compound & symmetry & system & method & hole mass (harmonic mean over directions) [m_e] & energy relative to the unstrained cell [meV/atom] & uniaxial stress, positive in tension [GPa] \\
\hline
ordered W0.75Mo0.25S0.5Se1.5 & Pm & +4.5% uniaxial strain along [010] & PBE+D3(BJ) & 0.729 & 20.62 & 7.401 \\